At the PET-OMAD-S (machine-learned potential) level, Ta$_{3}$TiV$_{2}$N$_{6}$ [#174] shows a frequency of the lowest Γ-point optical mode (negative values denote imaginary frequencies) of 163.4 cm⁻¹.
According to DFT-PBEsol, wurtzite gallium(III) arsenide [#186] has a frequency of the lowest Γ-point optical mode (negative values denote imaginary frequencies) of 52.93 cm⁻¹.
At the DFT-PBEsol level, Ti2TaW5 [C2/m] (+3% biaxial strain in the (001) plane) shows a frequency of the lowest Γ-point optical mode (negative values denote imaginary frequencies) of 117.1 cm⁻¹.
According to DFT-PBEsol, Sn3Si5 [R3m] (at 2 GPa) has a frequency of the lowest Γ-point optical mode (negative values denote imaginary frequencies) of 44.85 cm⁻¹.